Simulation summary

Task: estimate the r²SCAN+rVV10 result for a loss peak (mostly the Si-H stretch of SiH bonded to two Cl and O) in the infrared difference spectrum (after less before, reacting groups only, field normal to the surface, 20 cm-1 line width) of the step O-SiHCl2* + H2O → O-SiHCl(OH)* + HCl (earlier: SiHCl3 binds at O-H and loses Cl as HCl) on amorphous SiO2 surface with 4.1 OH groups per nm² (lateral cell size 1.5 nm²) (remark: not checked against measurements; one small patch, and a learned potential made the glass; the product may have lower forms).
Answer: infrared intensity lost (per cell, as that of one line of the same height) 2.6 km/mol